## wurtzite Zn0.67Mg0.33O with germanium substituted on 4.17% of cation sites and a compensating cation-vacancy concentration of 4.17% of cation sites, zero external stress, random alloy modelled by one Zn28Mg16Ge2O48 SQS
r2SCAN+rVV10 results
average Born effective charge of Zn perpendicular to the c axis: 2.00 e
mean Born dynamical charge of Zn along [0001] or [001] (c axis): 2.05 e
average Born effective charge of Mg perpendicular to the c axis: 1.89 e
mean Born dynamical charge of Mg along [0001] or [001] (c axis): 1.98 e
average Born effective charge of Ge perpendicular to the c axis: 3.15 e
mean Born dynamical charge of Ge along [0001] or [001] (c axis): 3.27 e